Computed values

Formula, Space group, System, Functional, Work function Φ [eV]
Sc₂MgGe₂, P4/mbm, (210) surface, DFT (r2SCAN), 4.17
La₃Pd₄Ga₇, C2/m, (100) surface, r2SCAN+rVV10, 3.27
β-zirconium monosilicide, -, (001) surface, DFT (r2SCAN), 3.54
Ca₂Ga₃, Immm, (121) surface, DFT (r2SCAN), 3.23
Zr4GaP, P4/mcc, (211) surface, r2SCAN+rVV10, 4.03
SrNiAl₄, Cmcm, "(041) surface, non-spin-polarized", DFT (r2SCAN), 3.78
Zr4PdGa, P4/mcc, (210) surface, DFT (r2SCAN), 3.65
CaAg₆Ga₂, P4/mmm, (102) surface, DFT (r2SCAN), 4.03
ScTa₂O₆, P321, (101̄0) surface, DFT (r2SCAN), 3.75
La₅Ge₂C₂, Pbam, (100) surface, r2SCAN+rVV10, 2.77
LaNd₂Co, Pnma, (031) surface, DFT (r2SCAN), 2.97
ScMn₂, Cmcm, (001) surface, DFT (r2SCAN), 3.09